At the r²SCAN+rVV10 level, bismuth replacing tellurium (site 1 of 2) in a sheet of GeSb₂Se₂Te₂ (substituted fraction x = 1/8) shows a largest spin moment on one atom of 0.095 μB.
According to HSE06@PBE, ordered NaCl₀.₆Br₀.₄ in C2/m has a calculated smallest direct gap of 5.804 eV.
According to GGA-PBE, oxygen replacing nitrogen (site 3 of 3) in Sc₅YN₆ in P3̄m1 (O doping level: 16.7%) has a density of states within about 0.4 eV of the Fermi level of 0.151 states/eV per atom.
At the r²SCAN level, aluminum replacing silicon in ordered Ge₂.₅Si₀.₅C in R3m (substituted fraction x = 1/4) shows a density of states within about 0.4 eV of the Fermi level of 0.131 states/eV per atom.